PBEsol run on InAlAsSb in No. 156, neutral Al antisite on the As site (Al(As)), 36-atom cell (remark: doubtful) finished: total spin magnetic moment of the cell = 0.248 μ_B, largest local magnetic moment (spin contribution) = 0.029 μ_B
HSEsol run on Ni5Si in No. 65, neutral Ni vacancy (V(Ni)) (site 3 of 3), 36-atom cell (remark: doubtful) finished: total spin magnetic moment of the cell = 17.57 μ_B